First-principles data

## single Co adatom on Cu(100) with Ag in a quarter of its top layer
DFT (PBEsol) results
remark: the same calculation in r2SCAN+rVV10 missed its lab check on metal adatoms; the added element's arrangement is assumed
adsorption energy from the free atom (negative if bound): -3.515 eV

## a single Bi adatom on Ta(110)
DFT (PBEsol) results
remark: the same calculation in r2SCAN+rVV10 missed its lab check on metal adatoms
adsorption energy from the free atom (negative if bound): -4.495 eV

## isolated Al adatom on Al(111) with 0.25 ML of Bi substituted into the surface layer
RPBE results
remark: the same calculation in r2SCAN+rVV10 missed its lab check on metal adatoms; a lower site may have been missed; the adatom is metastable, as it's lower once it enters or rearranges the surface; the added element's arrangement is assumed
adsorption energy from the free atom (negative if bound): -2.455 eV

## isolated Pd_ad on H:Si(100)-(2×1) (one Si–H bond per dimer atom)
r2SCAN+rVV10 results
remark: this method missed its lab check on metal adatoms; the adatom is metastable, as it's lower once it enters or rearranges the surface
adsorption energy from the free atom (negative if bound): -3.507 eV

## lone Pt adatom on biaxially stretched single-layer WS₂ (1.5% tensile strain)
DFT (PBEsol) results
remark: the same calculation in r2SCAN+rVV10 missed its lab check on metal adatoms
adsorption energy from the free atom (negative if bound): -3.437 eV

## isolated Mn adatom on Nb(100)
r2SCAN+rVV10 results
remark: this method missed its lab check on metal adatoms; functionals disagree on its spin
adsorption energy from the free atom (negative if bound): -3.355 eV

## a single Au adatom on Ti(0001) under 3% of biaxial tension
DFT (PBEsol) results
remark: the same calculation in r2SCAN+rVV10 missed its lab check on metal adatoms
adsorption energy from the free atom (negative if bound): -4.682 eV

## isolated Mg adatom on W(100)
RPBE results
remark: the same calculation in r2SCAN+rVV10 missed its lab check on metal adatoms
adsorption energy from the free atom (negative if bound): -1.971 eV

## isolated Ti adatom on Zn(0001)
r2SCAN+rVV10 results
remark: this method missed its lab check on metal adatoms; functionals disagree on its spin
adsorption energy from the free atom (negative if bound): -2.357 eV

## one Ru adatom on 0.25 ML I/Pt(111)
DFT (PBEsol) results
remark: the same calculation in r2SCAN+rVV10 missed its lab check on metal adatoms; the adatom is metastable, as it's lower once it enters or rearranges the surface; functionals disagree on its spin; the added element's arrangement is assumed
adsorption energy from the free atom (negative if bound): -6.032 eV

## single Cu adatom on the bare anatase TiO₂(101) surface
rev-vdW-DF2 results
remark: the same calculation in r2SCAN+rVV10 missed its lab check on metal adatoms
adsorption energy from the free atom (negative if bound): -2.120 eV

## lone S adatom on an octahedrally coordinated (1T) ZrS₂ monolayer
HSE06+D3(BJ)//r2SCAN+rVV10 results
remark: not checked against measurements
adsorption energy from the free atom (negative if bound): -2.482 eV

## single Mo adatom on monolayer h-BN under 1.5% of biaxial tension
HSE06+D3(BJ)//r2SCAN+rVV10 results
remark: the same calculation in r2SCAN+rVV10 missed its lab check on metal adatoms
adsorption energy from the free atom (negative if bound): -0.373 eV

## Ag/InP(110) (single adatom, bare surface)
DFT (PBEsol) results
remark: the same calculation in r2SCAN+rVV10 missed its lab check on metal adatoms
adsorption energy from the free atom (negative if bound): -1.955 eV

## a single Ti adatom on bare CoSi2(111), ending in a Si-Co-Si trilayer
rev-vdW-DF2 results
remark: the same calculation in r2SCAN+rVV10 missed its lab check on metal adatoms
adsorption energy from the free atom (negative if bound): -6.531 eV

## Zr/ZrN(100) (single adatom, bare surface)
rev-vdW-DF2 results
remark: the same calculation in r2SCAN+rVV10 missed its lab check on metal adatoms; the program warned about an electronic state
adsorption energy from the free atom (negative if bound): -4.236 eV

## one adsorbed Al atom on a (111)-oriented Ir substrate compressed by 1.5% along both in-plane directions
r2SCAN+rVV10 results
remark: this method missed its lab check on metal adatoms
adsorption energy from the free atom (negative if bound): -4.625 eV

## Ti/RuAl(110) (single adatom, bare surface)
rev-vdW-DF2 results
remark: the same calculation in r2SCAN+rVV10 missed its lab check on metal adatoms
adsorption energy from the free atom (negative if bound): -6.086 eV

## isolated N adatom on Os(0001)
r2SCAN+rVV10 results
remark: not checked against measurements
adsorption energy from the free atom (negative if bound): -6.024 eV

## a single Ir adatom on monolayer MoS2 under 1.5% of biaxial tension
rev-vdW-DF2 results
remark: the same calculation in r2SCAN+rVV10 missed its lab check on metal adatoms
adsorption energy from the free atom (negative if bound): -3.538 eV

## a single Co adatom on two layers of pseudomorphic Cu on Rh(111)
r2SCAN+rVV10 results
remark: this method missed its lab check on metal adatoms; the program warned about an electronic state; the slab's magnetism may be an artefact; the added element's arrangement is assumed
adsorption energy from the free atom (negative if bound): -3.123 eV

## a single Bi adatom on bare AlN(10-10)
HSE06+D3(BJ)//r2SCAN+rVV10 results
remark: the same calculation in r2SCAN+rVV10 missed its lab check on metal adatoms
adsorption energy from the free atom (negative if bound): -2.312 eV

## isolated Sb adatom on Fe(100)
RPBE results
remark: not checked against measurements
adsorption energy from the free atom (negative if bound): -3.823 eV

## a single Ga adatom on bare MgO(100)
HSE06+D3(BJ)//r2SCAN+rVV10 results
remark: the same calculation in r2SCAN+rVV10 missed its lab check on metal adatoms
adsorption energy from the free atom (negative if bound): -1.042 eV

## isolated Cr adatom on Ag(100)
DFT (PBEsol) results
remark: the same calculation in r2SCAN+rVV10 missed its lab check on metal adatoms
adsorption energy from the free atom (negative if bound): -2.305 eV

## one adsorbed Al atom on a (111)-oriented Au substrate compressed by 3% along both in-plane directions
r2SCAN+rVV10 results
remark: this method missed its lab check on metal adatoms
adsorption energy from the free atom (negative if bound): -3.704 eV

## single adatom of Na on a one-layer-thick MoTe₂ sheet
rev-vdW-DF2 results
remark: the same calculation in r2SCAN+rVV10 missed its lab check on metal adatoms
adsorption energy from the free atom (negative if bound): -0.855 eV

## isolated Ge atom adsorbed on the bare (101̄0) facet of wurtzite ZnO
rev-vdW-DF2 results
remark: not checked against measurements; the adatom is metastable, as it's lower once it enters or rearranges the surface
adsorption energy from the free atom (negative if bound): -2.873 eV

## isolated Ga adatom on Pd(111)
DFT (PBEsol) results
remark: the same calculation in r2SCAN+rVV10 missed its lab check on metal adatoms
adsorption energy from the free atom (negative if bound): -4.478 eV

## a single Re adatom on Mo(110)
RPBE results
remark: the same calculation in r2SCAN+rVV10 missed its lab check on metal adatoms
adsorption energy from the free atom (negative if bound): -5.847 eV

## isolated F adatom on Ru(101̄0)
DFT (PBEsol) results
remark: not checked against measurements
adsorption energy from the free atom (negative if bound): -4.696 eV

## a single Fe adatom on TiN(111), with a full layer of O in the places of the next N
rev-vdW-DF2 results
remark: the same calculation in r2SCAN+rVV10 missed its lab check on metal adatoms; an idealized termination
adsorption energy from the free atom (negative if bound): -3.132 eV